cubic Y2O3 (#206), Cu_Y, charge -1, spin 1/2, on the Y site with 6 O at a mean 2.28 Å, about C1 symmetry, nucleus: Y with 6 O at 2.24 to 2.33 Å, 3.57 Å from the atom with the most spin by hybrid DFT (HSE06) (remark: hardly checked against measurements for such a metal; the isotropic part lacks core polarization) → smallest-magnitude principal value of the ⁸⁹Y hyperfine tensor -0.78 MHz, yttrium-89 principal hyperfine coupling of intermediate magnitude -0.90 MHz, ⁸⁹Y principal hyperfine coupling constant (largest in magnitude) -1.37 MHz